First-principles data

| Crystal | System | Theory | Remark | Result |
|---|---|---|---|---|
| SiO2 on Si(001) (model 3) | Si atom (bonded to 1 H at 1.47 Å and 3 Si at 2.32 to 2.33 Å; bonded to the added H; 2.1 Å into the Si from the interface) at a Si vacancy with added 4 H (charge 0; 3.4 Å into the Si from the interface) in a stack | r2SCAN ΔSCF on HSE06 geometries | atoms' shifts narrowly missed their lab check; one small model of the interface; the frozen core made Si's shifts 12% too large in test molecules | Si 2p chemical shift relative to the same atom in the absence of the defect -0.03 eV |
| layer of (001)-oriented m-HfO2 with an amorphous SiO2 underlayer | Si atom (bonded to 3 O at 1.62 to 1.68 Å and 1 Si at 2.60 Å; 1.4 Å from the defect's centre; 3.2 Å into the amorphous SiO2 from the interface) at an O vacancy (charge 0; 3.4 Å into the amorphous SiO2 from the interface) in a stack | r2SCAN ΔSCF on HSE06 geometries | atoms' shifts narrowly missed their lab check; one small model of the interface; the frozen core made Si's shifts 12% too large in test molecules | Si 2p chemical shift relative to the same atom in the absence of the defect -0.71 eV |
| SiO2 on 4H-SiC(11-20) | Si atom (bonded to 3 O at 1.62 to 1.64 Å and 1 Si at 2.52 Å; 1.4 Å from the defect's centre; 3.1 Å into the amorphous SiO2 from the interface) at an O vacancy (charge 0; 2.2 Å into the amorphous SiO2 from the interface) in a stack | PBEsol ΔSCF on HSE06 geometries | atoms' shifts narrowly missed their lab check; one small model of the interface; the frozen core made Si's shifts 12% too large in test molecules | Si 2p chemical shift relative to the same atom in the absence of the defect -0.60 eV; initial-state contribution to the Si 2p core-level shift relative to the same atom without the defect 0.10 eV; final-state contribution to the Si 2p core-level shift relative to the same atom without the defect -0.70 eV |
| Si4O5N2 on Si(001) | Si atom (bonded to 2 O at 1.64 to 1.67 Å, 1 N at 1.73 Å and 1 Si at 2.42 Å; 1.5 Å from the defect's centre; 1.5 Å into the amorphous Si4O5N2 from the interface) at an N vacancy (charge 0; spin moment 1 μB; 0.4 Å into the amorphous Si4O5N2 from the interface) in a stack | r2SCAN ΔSCF on HSE06 geometries | atoms' shifts narrowly missed their lab check; one small model of the interface; the mean of any spin-split line; the frozen core made Si's shifts 12% too large in test molecules; includes this model's interface dipole | Si 2p BE shift (zero at the mean line inside defect-free Si) 2.59 eV |